First-principles data

| Crystal | Space group | Case | Method | Remark | Result |
|---|---|---|---|---|---|
| PdAuAg | C2, #5 | (100) surface plane, d_slab = 6.9 Å | DFT-PBEsol | - | electron work function 5.15 eV |
| ScHf₃Al₈ | P3m1, #156 | Pb-on-Al substitution (PbAl) (site 3 of 4), 1/24 substitution | r2SCAN+rVV10+SOC | doubtful: it includes the strain energy of another functional's geometry | substitutional energy 1.92 eV |
| ScGa₃Al₃N₇ | Cm, #8 | C-on-N substitution (CN) (site 3 of 7), 1/21 substitution | DFT-r2SCAN | - | total magnetic moment per cell 1 μ_B; highest spin moment of any atom 0.444 μ_B |
| CrMn₂Ga | P4/mmm, #123 | (110) surface plane, d_slab = 8.0 Å | DFT-r2SCAN | doubtful | electron work function 4.34 eV |
| VTe₃ | P2₁/m, #11 | 2D sheet, 1 monolayer | rev-vdW-DF2 | - | electron work function 4.85 eV |
| AgMnSe₂ | P-3m1, #164 | (10-10) surface plane, d_slab = 6.5 Å | DFT-HSE06 | - | calculated bandgap 0.00 eV |
| Fe4Pd4Ni | I4/mmm | (001) surface, 3.6 Å film | DFT-r2SCAN | - | mean NN distance 2.464 Å; separation of the film's two opposite outermost atomic planes 2.058 Å; shortest interatomic distance d_min 2.388 Å |
| Ba3Mg2In7 | R-3m | - | PET-OMat-S (machine-learned potential) | - | Hill-averaged shear modulus G_H 24.46 GPa; VRH-averaged elastic modulus E 58.66 GPa; elastic constant C11 69.16 GPa; elastic constant C12 11.61 GPa; elastic constant C13 15.48 GPa; elastic constant C33 68.96 GPa |
| Cu₄Mg₂SiGeSe₄S₄ | Amm2, #38 | - | PET-OMAD-S+D3(BJ) (machine-learned potential) | - | mean atomic volume 19.5 Å³ per atom |
| Y₄Ru₃Ni | - | (100) surface slab, around 7 Å thick, {110} surface in the parent cubic setting, substitutional Pd on the outermost Ni sites | DFT-r2SCAN | - | DOS within ~0.2 eV of E_F 0.911 states/eV per atom |
| Sn₄S₄Se₃Te | Cm, #8 | In-on-Sn substitution (InSn) (site 3 of 3), 1/8 substitution | DFT (LDA) | - | calculated HOMO-LUMO energy gap ΔE_HL 0.000 eV |
| CaHfN₂ | R-3m, #166 | (10-10) surface plane, d_slab = 9.4 Å | WC | doubtful: it includes the strain energy of another functional's geometry | surface energy per unit area 3.31 J/m² |
| SrCaGe | P-62m | - | PET-MAD-S 1.6 (machine-learned potential) | - | Hill-averaged shear modulus G_H 24.22 GPa; VRH-averaged elastic modulus E 58.89 GPa; elastic constant C11 62.47 GPa; elastic constant C12 23.93 GPa; elastic constant C13 18.25 GPa; elastic constant C33 65.06 GPa |
| Sn₃O₄ (tritin tetraoxide) | P2₁/c, #14 | Ta-on-Sn substitution (TaSn) (3-fold site), 1/12 substitution | DFT-r2SCAN | doubtful: differences from other cells or methods may come from unequal k-meshes, smearings or other settings | highest spin moment of any atom 0.230 μ_B |
| Zr₂Ni₂Au | P4/mbm, #127 | (101) surface plane, d_slab = 10.4 Å | HSE12s | - | electron work function 3.44 eV |
| NbAu₂Zn₃ | P4/mmm, #123 | (101) surface plane, d_slab = 11.1 Å | DFT-PBEsol | - | surface energy per unit area 1.44 J/m² |